Computed values

A (010)-oriented surface of AuAlS3 (gold aluminum sulfide) in #9 (16.9-Å-thick slab) was studied in PBEsol, where its average nearest-neighbor distance equals 2.287 angstrom, its film thickness t from the outermost nuclear positions equals 14.75 angstrom and its minimum atomic pair distance r_min equals 2.160 angstrom.
Within PBE, Co substituting for Cu in Cu in Fm-3m (1 in 27) is found to have a D(E) averaged from about 0.4 eV below to about 0.4 eV above E_F of 0.381 states/eV per atom, a spin polarization P close to the Fermi level of -24.04 %, a net μ_spin per cell of 0.647 Bohr magnetons and a max. atomic spin moment m_s of 0.813 Bohr magnetons.
The (100) surface of PbCd4Se5 in Imm2 (8.9 Å film) was studied in optB88-vdW, where its valence band maximum below the vacuum level equals 5.29 eV.
A (001)-oriented surface of AuInSn intermetallic in #12 (5.8-Å-thick slab) was studied in PBE, where its γ_surf equals 0.32 J/m2.
A sheet of PbV2O6 (lead vanadium oxide) in #12 (1L nanosheet) was studied in rev-vdW-DF2, where its cleavage energy E_cl equals 0.71 J/m2.
Within PBEsol, HfSnS4 (hafnium tin sulfide) in #74 is found to have a bulk elastic modulus of 41 GPa.
The (100) surface of Y2ScInN4 in I-4m2 (4.8 Å film) was studied in r²SCAN, where its EA equals 2.09 eV.
Within LDA, an As dopant on a Se site (site 3 of 3) in W2SSe3 in #156 (with 8.33% arsenic) (remark: doubtful) is found to have a net μ_spin per cell of 0.171 Bohr magnetons and a max. atomic spin moment m_s of 0.018 Bohr magnetons.